Calculated properties

Q: What does r2SCAN+rVV10 give for Y2Mn3Te3O18 in P321 (remark: the magnetic order is undecided)?
A: The largest atomic moment is 2.43 μB, the magnetisation is 0.11 T and the lead of parallel spins over the best other order is -5 meV per magnetic atom.

Task: estimate the DFT-r2SCAN result for Zr24IrO47 in P1.
Answer: largest atomic moment 0.40 μB, magnetisation 0.01 T and lead of parallel spins over the best other order 186 meV per magnetic atom